Calculated properties

formula	symmetry	system	functional	remark	result
gaseous GaCl3(PH3)⁻	-	doublet, in loosely held pieces, anion of: trichloro(phosphine)gallium	ωB97X-D3(BJ)	-	shortest Ga-Cl distance 2.250 Å; Ga-P distance 4.324 Å
a-Si3N4 with 4.3 NH2/nm² and 4.3 NH/nm²	-	bis(ethylcyclopentadienyl)ruthenium adsorbed on a full inhibitor layer of 1,2,4-triazole (bound by triazole + NH2* → C2H2N3* + NH3; 3.4 per nm²), 1.16 nm² supercell	rev-vdW-DF2//r2SCAN+rVV10	not checked against measurements; one patch of a glass that a learned potential made; the slab has a lower form	molecular adsorption energy (negative if bound) -0.80 eV
wurtzite InN	P63mc	Ge on In's site, charge +1, no free-carrier scattering, 1e20 defects/cm³, averaged over directions	r2SCAN + T-matrix and Boltzmann transport	this method missed its lab check on dopants that give free carriers; the defect's scattering is probably a little low	lattice thermal conductivity at 300 K (free paths limited by boundaries to 20 nm) 10.1 W/(m K); lattice thermal conductivity at 300 K (free paths limited by boundaries to 100 nm) 22.5 W/(m K); lattice thermal conductivity at 300 K (free paths limited by boundaries to 1000 nm) 43.7 W/(m K)
gas-phase dissociative ionization e⁻ + TiEtCl → TiCl⁺ + C2H5 + 2 e⁻	-	-	PBE0-D3(BJ)//ωB97X-D3(BJ)	not checked against measurements	thermochemical threshold energy at 0 K 9.52 eV
hydroxylated α-Al2O3(0001) surface with 15.3 bridging OH groups per nm²	-	band of the bend of OH bonded to two Al and Hf (the higher in wavenumber of 2 such; 2 modes per cell) at the reacting site after the step O-H* + HfCl4 → O-HfCl3* + HCl, cell area 1.4 nm²	r2SCAN+rVV10	not checked against measurements; the product may have lower forms	infrared intensity (per cell, field normal to the surface) 110 km/mol
amorphous InGaZnO4 (cooled at 3 K/ps)	-	O atom (bonded to 1 In and 2 Ga; 2.97 Å from the defect) at an O vacancy holding two H (charge +2; as one H on metal and a hydroxyl; the missing O was bonded to 2 In, 1 Ga and 1 Zn; nearest metals Ga at 1.9 Å, Zn at 2.1 Å, In at 2.3 Å, In at 2.5 Å and Zn at 3.3 Å)	HSE06 on r2SCAN geometries	such values missed their lab check; a learned potential made the glass	quadrupole coupling C_Q of ¹⁷O 4.85 MHz
monoclinic (P21/c) ZrO2 with Gd on 3.12% of the cation sites and F on 1.56% of the anion sites	-	stress-free, one quasi-random Zr31GdO63F cell	DFT-PBEsol	not checked against measurements	mean optical permittivity 5.24
complex of added H and an N dangling bond (two Si nearest neighbors) in the vicinity of the Si3N4/Si(001) interface	-	4.2 Å from interface 2 on the amorphous Si3N4 side	HISS	one site in one model; a lower structure may be missing; not checked against measurements	binding energy (positive if bound) relative to a free H atom (charge 0 before and after) 5.02 eV; binding energy (positive if bound) relative to a free H atom (Fermi level at the VBM of Si) 4.78 eV; binding energy (positive if bound) relative to a free H atom (Fermi level at mid-gap of Si) 4.08 eV; binding energy (positive if bound) relative to a free H atom (Fermi level at the CBM of Si) 3.38 eV
bare Ru(0001) versus amorphous SiO2 with 4.1 OH per nm²	-	initial uptake of (2,4-dimethylpentadienyl)(ethylcyclopentadienyl)ruthenium after the inhibitor aniline (100 Pa; a full layer wherever it stays), precursor at 10 Pa	transition-state theory on optB88-vdW//r2SCAN+rVV10 (no better than guessing on published processes)	r2SCAN+rVV10 missed its lab check on sticking probabilities; first steps on ideal surfaces, not a film's selectivity; one patch of a glass that a learned potential made; the slab has a lower form; this approach missed its lab check on selectivity; uptake on Ru(0001) may be too high; uptake on SiO2 is rough	log10 of the uptake rate on Ru(0001) over that on SiO2 (250 °C) 4.3; log10 of the uptake rate on Ru(0001) over that on SiO2 (350 °C) 3.2
Langmuir–Hinshelwood reaction between MoNF3* and H* giving MoNF2* and HF* on Mo/N-terminated beta-Mo2N(001)	-	-	rev-vdW-DF2	-	Mo-F distance in the transition state (breaking bond) 3.40 Å; F-H distance in the transition state (forming bond) 1.15 Å; magnitude of the transition state's imaginary frequency (rigid slab) 611 cm-1; net Bader charge on the adsorbate in the transition state -1.38 e; zero-point correction to the forward barrier -0.06 eV
Ag	#225	unsupported (100) film with a thickness of 3.08 nm, made, 15 ML, T = 300 K, I ∥ [001]	RPBE on rescaled r2SCAN geometries	not checked against measurements	ballistic conductance per width (Fermi level shifted by -0.2 eV) 32.3 G₀/nm; ballistic conductance per width (Fermi level shifted by -0.1 eV) 32.2 G₀/nm; ballistic conductance per width (Fermi level shifted by +0.1 eV) 31.5 G₀/nm; ballistic conductance per width (Fermi level shifted by +0.2 eV) 32.1 G₀/nm
non-crystalline HfO2	-	one He atom, passing through the bottleneck of one cell (ring of 5 Hf and 5 O), centred 0.93 Å from the nearest atom of the undeformed glass, tightest contact He to Hf at 1.95 Å	r2SCAN+rVV10	a learned potential made the glass; bonds of the glass change	length of the hop over the barrier 5.5 Å; largest net move of an atom of the glass in the hop over the barrier 0.4 Å; barrier of that single hop from its shallower side (at coarser settings) 0.62 eV; barrier of that single hop from its deeper side (at coarser settings) 0.75 eV
gas-phase dissociative ionization e⁻ + Ta(NtBu)F3 → TaF3⁺ + NtBu + 2 e⁻	-	-	B2GP-PLYP-D3(BJ)//ωB97X-D3(BJ)	not checked against measurements	thermochemical threshold energy at 0 K 14.34 eV
RhAl	Pm-3m	(111) surface, outer planes as cut: Rh/Al/Rh/Al at depths of 0.0/0.9/1.7/2.6 Å	r2SCAN+rVV10//rev-vdW-DF2	not checked against measurements	work function 4.7 eV
BN	#216	Al_i center, defects of charge +3 at 1 × 10²⁰ cm⁻³, no scattering by free electrons or holes	r2SCAN + T-matrix and Boltzmann transport	this method missed its lab check on dopants that give free carriers; the defect's scattering is probably a little low	lattice thermal conductivity at 200 K 571 W/(m K); lattice thermal conductivity at 400 K 220 W/(m K); lattice thermal conductivity at 600 K 177 W/(m K)
PSG with a cation fraction P/(P + Si) of 1/9 (model Si32P4O74)	-	one Kr atom	rev-vdW-DF2 on r2SCAN+rVV10 geometries	not checked against measurements; the glass is a bond-switching model	solution energy at the lowest site (from the free gas, negative if bound, median over 5 cells) -0.21 eV